compound  space group  system  theory  remark  work function [eV]
MoPtPd  -  (110) thin film, ~11 Å thick, indexed on the ordered crystal's axes, outermost Pd replaced by Au  HSE06  -  5.28
Y2Pd6Sb3  P-62m  (10-10) surface, 13.1 Å film  PBEsol  doubtful: the cells may differ in a second way, such as a distortion that only some of them made, so their differences needn't come from the stated change  3.96
vanadium aluminum carbide (V$_2$AlC)  -  (11$\bar{2}$0) thin film, ~7 Å thick, indexed on the ordered crystal's axes, outermost Al replaced by Sn  HISS  -  3.82
In$_2$BiTe(010) surface  Cmcm  8.9 Å thick film  r²SCAN  -  4.72
Mg$_3$Ru(100) surface  I4/mmm  8.2 Å thick film  HISS  -  3.40
Nb$_2$MoNi(110) surface  P4/mmm  9.1 Å thick film  vdW-DF-C09  -  4.27
Ta2Nb  -  (10-10) film, about 12 Å thick ({211} on the underlying cubic axes), with Cr for the outermost Ta  PBEsol  -  4.09
La4RuAu  C2/c  (010) surface, 12.7 Å film  HSE06  -  2.93
D019 WIr$_3$(10$\bar{1}$0) surface  -  14.3 Å thick film  HSE06  -  5.10
InNiGe(110) surface  F$\bar{4}$3m  10.4 Å thick film  r²SCAN  -  4.53
HfPt2Si2  I4/mmm  (100) surface, 3.9 Å film  TASK  -  4.46
ScPd5Zn4  P4/mmm  (110) surface, 9.0 Å film  r²SCAN  -  4.40